AgScMo₂O₈ (space group P-3m1)
functional: r2SCAN
E_hull: 24 meV atom⁻¹
atomization energy per atom: 5.66 eV/atom
ρ_calc: 4.20 g cm⁻³

Hf₃S (space group Cmcm)
functional: r2SCAN
absorption cross section per unit volume of a small sphere in water from 400 to 700 nm: 13 μm²/μm³
absorption cross section per unit volume of a small sphere in water from 700 to 1350 nm: 4.5 μm²/μm³

CsLaZn₂Cl₈ (space group R-3)
functional: r2SCAN+rVV10
hole effective mass mh* in the (001) plane: 6.6 mₑ

HfZrTi₂N₄ (space group P2/m)
functional: r2SCAN
hyperbolic spectral bandwidth Δ(ħω): 0.00 eV
mean ε2 over 800–2500 nm (interband only, no Drude term): 15

RaCeMn₂O₅ (space group P4/mmm)
functional: r2SCAN+U
magnetic moment at the Ce site: 0.70 μB

Mn₃CoPt₁₂ (space group P4/mmm)
functional: r2SCAN + spin-orbit coupling
MAE/V: 0.71 MJ/m³
magnetic anisotropy ΔE: 0.26 meV per magnetic atom
magnetic anisotropy field HK: 2.1 T
magnetic hardness parameter κ: 1.11
theoretical (BH)_max: 146 kJ/m³
spin magnetization: 0.86 T

KPbVBr₆ (space group P-31c)
functional: r2SCAN+U+rVV10
magnetisation μ0M: 0.077 T

CuAu₆Zn (space group P4/mmm)
functional: r2SCAN
NN Au–Au separation: 2.84 Å
minimum Cu–Au interatomic distance: 2.84 Å
minimum Au–Zn interatomic distance: 2.85 Å